DFT results

Y3C2 (P-3m1) by phonons alone in r2SCAN, at 300 K → electronic mean free path ℓ at room temperature from r²SCAN, with any spin–orbit coupling correction included 9.7 nm, phonon-limited electrical resistivity at room temperature (r2SCAN, including any spin-orbit correction) 42.11 μΩ-cm